DFT results

Crystal & Space group & Functional & Remark & Result \\
\hline
Nb$_{2}$NiSi$_{2}$ & C2/m & r2SCAN meta-GGA & - & unscreened Drude plasma energy 2.17 eV; lowest bare plasma energy over all polarisations 2.08 eV; lowest volume plasmon energy E$_{p}$ 20.31 eV; fraction of incident sunlight absorbed by an opaque specimen 45 %; daylight transmittance of a 10 nm film 21 %; spectral width of the hyperbolic regime 0.00 eV \\
CuO$_{2}$SeSr$_{2}$ & P4/mmm & r2SCAN meta-GGA & - & calculated minimum direct band gap 0.38 eV \\
Tl2CaPbO6 & R3 & r²SCAN shifted to the HSE06 gap & - & calculated absorption onset relative to the band gap 0.49 eV; absorption threshold for vertical transitions at α = 10 μm⁻¹ 2.43 eV; coefficient of direct absorption for 589 nm light 5.8 per μm; photovoltaic efficiency limit of a 0.5 μm film from direct optical transitions 20.4 % \\
Au$_{2}$RhSc$_{3}$ & P4/mmm & r2SCAN meta-GGA & metallic, and in good metals electrons carry most of the heat & electronic thermal conductivity at room temperature from the Wiedemann–Franz law (PBEsol) 34 W/mK; Pugh's ratio B/G 3.26; v$_{l}$ 4.33 km/s; speed of sound (transverse waves) 2.02 km/s; mean sound velocity v$_{m}$ 2.28 km/s; θ$_{Debye}$ 257 K; κ$_{min}$ 0.67 W/mK \\
PtRh & Pmmn & r2SCAN meta-GGA & - & cohesive energy with SOC 5.22 eV atom⁻¹ \\
Ag$_{8}$F$_{6}$S & R-3 & r2SCAN meta-GGA & - & splitting of the top two valence bands 0.31 eV \\
NbPd$_{5}$ & Cmmm & r2SCAN meta-GGA & - & shear modulus 78.0 GPa; modulus of elasticity 207 GPa; Poisson's coefficient ν 0.32; mass per unit volume 11.4 g/cm³; modulus of hydrostatic compression 196 GPa; A$_{U}$ 0.36 \\
AuNbRhTi & P4mm & r2SCAN meta-GGA & - & magnetization M 0.16 μ_B/atom \\
InMgScTe$_{3}$ & Cmcm & HSE06 hybrid DFT & - & calculated band gap 1.29 eV \\
H3PO4 & P21/c & r²SCAN+rVV10 & - & splitting of the top two valence bands 0.05 eV \\
Cu$_{3}$Hf$_{2}$Ni$_{2}$ & C2/m & r2SCAN meta-GGA & - & enthalpy of formation -0.28 eV atom⁻¹ \\
Co$_{4}$HfY & F-43m & r2SCAN meta-GGA & - & enthalpy of formation -0.13 eV atom⁻¹ \\
CuIn$_{2}$Nb & P4/mmm & r2SCAN meta-GGA & - & first-neighbor distance r(Cu–In) 2.92 angstrom; first-neighbor distance r(Nb–In) 2.92 angstrom \\
AgAuZnAl & F-43m & r2SCAN meta-GGA & - & mean Bader atomic volume of silver 18.3 Å^3; mean Bader atomic volume of gold 24.1 Å^3; mean Bader atomic volume of zinc 12.0 Å^3; mean Bader atomic volume of aluminum 8.4 Å^3 \\
HfCuAl2 & P4/mmm & r2SCAN meta-GGA & - & 11 component of the elastic stiffness tensor in Voigt notation 209 GPa; 12 component of the elastic stiffness tensor in Voigt notation 91.7 GPa; 13 component of the elastic stiffness tensor in Voigt notation 75.9 GPa; 33 component of the elastic stiffness tensor in Voigt notation 215 GPa; 44 component of the elastic stiffness tensor in Voigt notation 101 GPa; 66 component of the elastic stiffness tensor in Voigt notation 88.6 GPa \\
Al$_{3}$Sc$_{3}$Si$_{2}$Zn & P-62m & r2SCAN meta-GGA & - & enthalpy of formation -0.60 eV atom⁻¹ \\
Hf2Au6Ga & C2/m & r2SCAN meta-GGA & - & ρλ product along the least favorable axis 32.9 ×10⁻¹⁶ Ω m² \\
ordered In$_{0.25}$Al$_{0.75}$Sb & P-43m & r²SCAN+rVV10 shifted to the HSE06 gap & - & coefficient of direct absorption for 589 nm light 2.3 per μm; photovoltaic efficiency limit of a 0.5 μm film from direct optical transitions 20.4 % \\
IrO$_{6}$PdSr$_{3}$ & C2/c & r2SCAN meta-GGA & - & Pugh's ratio B/G 2.23; v$_{l}$ 5.03 km/s; speed of sound (transverse waves) 2.66 km/s; mean sound velocity v$_{m}$ 2.97 km/s; θ$_{Debye}$ 366 K; κ$_{min}$ 0.98 W/mK \\
K3Tl3CdI8 & R-3m & r²SCAN+rVV10 & - & K 3p orbital occupancy per atom 6.0; occupied K 3p band centre relative to the VBM -12.98 eV; Tl 6s orbital occupancy per atom 2.0; occupied Tl 6s band centre relative to the VBM -3.84 eV; Tl 6p orbital occupancy per atom 0.9; Cd 4d orbital occupancy per atom 10 \\
Cu$_{5}$GaSi & Cmcm & r2SCAN meta-GGA & - & abs. cross section per particle volume (small sphere in water, 400–700 nm) 15 μm²/μm³; abs. cross section per particle volume (small sphere in water, 700–1350 nm) 3.8 μm²/μm³ \\
Na$_{5}$PuS$_{5}$ & C2/m & r2SCAN meta-GGA & - & magnitude of m$_{s}$(Pu) with SOC 3.28 μ_B \\
AuLa$_{2}$Ni$_{3}$Sb$_{4}$ & P-4m2 & r2SCAN meta-GGA & - & Im ε$_{inter}$ at ħω = 3 eV 12; Im ε$_{inter}$ at ħω = 5 eV 8.6 \\
Ta$_{8}$W & I4/mmm & r2SCAN meta-GGA & - & K$_{0}$ 213 GPa \\
Ir$_{2}$RuV & Ama2 & r2SCAN meta-GGA & - & Im ε$_{inter}$ at ħω = 3 eV 36; Im ε$_{inter}$ at ħω = 5 eV 11 \\
AlPd$_{6}$Y$_{12}$ & Im-3 & r2SCAN meta-GGA & - & Im ε$_{inter}$ at ħω = 3 eV 8.3; Im ε$_{inter}$ at ħω = 5 eV 6.8 \\
SrNi2As2 & P4/nmm & r2SCAN meta-GGA & - & Im ε$_{inter}$ at ħω = 0.5 eV 55; Im ε$_{inter}$ at ħω = 0.75 eV 44; Im ε$_{inter}$ at ħω = 1 eV 29; Im ε$_{inter}$ at ħω = 1.25 eV 18; Im ε$_{inter}$ at ħω = 1.5 eV 12; Im ε$_{inter}$ at ħω = 2 eV 8.7 \\
C$_{14}$H$_{14}$ClN$_{3}$O & P-1 & r²SCAN+rVV10 & - & first-neighbor distance r(H–O) 0.99 angstrom; first-neighbor distance r(H–N) 1.02 angstrom; first-neighbor distance r(C–H) 1.08 angstrom; first-neighbor distance r(C–N) 1.33 angstrom; first-neighbor distance r(C–O) 1.37 angstrom; nearest-neighbour C–C distance 1.38 angstrom \\
C$_{2}$CoTh & Amm2 & r2SCAN meta-GGA & - & K$_{0}$ 196 GPa \\
Cl$_{6}$MnRb$_{3}$ & P2$_{1}$/c & HSE06 hybrid DFT & - & calculated minimum direct band gap 1.81 eV \\
O$_{25}$P$_{6}$Sr$_{10}$ & P3 & HSE06 hybrid DFT & - & calculated minimum direct band gap 4.26 eV; bandgap calculated with spin–orbit coupling (SOC) 4.26 eV \\
Ce$_{2}$LaP$_{4}$Y & P2/m & r2SCAN meta-GGA & - & enthalpy of formation -1.79 eV atom⁻¹ \\